{"formula": "MoNiCu(11-20)", "sg": "#187", "case": "film 8.2 angstroms in thickness", "xc": "SevenNet-0 (machine-learned potential)", "surface energy σ [J/m^2]": 1.80}
{"formula": "TiNb2Cu(1 1 0)", "sg": "#99", "case": "film 4.6 angstroms in thickness", "xc": "r2SCAN", "surface energy σ [J/m^2]": 2.06}